1. Cr2ZrS4, (001)-oriented film, thickness ≈ 11 Å, indices referred to the ordered cell: LDA density of electronic states g(E) within roughly 0.2 eV on either side of the Fermi level 0.597 states/eV per atom, spin polarisation of the electronic states near the Fermi level 31.56 %, largest local spin magnetic moment μ_spin 2.674 μB
2. TaRh, (001) film, about 11 Å thick ({0001} on the underlying hexagonal axes), with Cu for the outermost Rh: HSE (remark: doubtful: the cells may differ in a second way, such as a distortion that only some of them made, so their differences needn't come from the stated change) density of electronic states g(E) within roughly 0.2 eV on either side of the Fermi level 0.763 states/eV per atom
3. Hf2CuGe2 (No. 12), (010) surface, film thickness 3.8 Å: r²SCAN density of electronic states g(E) within roughly 0.2 eV on either side of the Fermi level 0.606 states/eV per atom
4. Hf4TaN4 (I4/m), (001) surface, 9.1 Å film: r²SCAN density of electronic states g(E) within roughly 0.2 eV on either side of the Fermi level 0.279 states/eV per atom
5. Hf5Zr2N2 (No. 12), (010) surface, film thickness 4.4 Å: HSE density of electronic states g(E) within roughly 0.2 eV on either side of the Fermi level 0.392 states/eV per atom
6. HfNb2Si2 (No. 127), (100) surface, film thickness 13.6 Å: vdW-DF-C09 density of electronic states g(E) within roughly 0.2 eV on either side of the Fermi level 0.642 states/eV per atom
7. Mn2Ag2AlS6 (No. 12), (110) surface, film thickness 9.7 Å: GGA-PBEsol density of electronic states g(E) within roughly 0.2 eV on either side of the Fermi level 0.448 states/eV per atom, spin polarisation of the electronic states near the Fermi level -11.31 %, largest local spin magnetic moment μ_spin 3.002 μB
8. Sr2Ca3Zn2 (C2/m): HSE density of electronic states g(E) within roughly 0.2 eV on either side of the Fermi level 0.865 states/eV per atom